DFT results

crystal  system  theory  remark  threshold recoil energy [eV]  recoil-threshold to frozen-atom-removal energy ratio
S-modified Ru(0001) (1.3 S nm⁻² added to the bare surface)  recoil ejection of S from the surface, topmost S, bonded to 3 Ru atoms of the slab, initial velocity along the outward normal, 0.76 nm² supercell, T = 0 K  r2SCAN molecular dynamics  this method missed its lab check on differences between elements' cohesive energies  6.28  1.04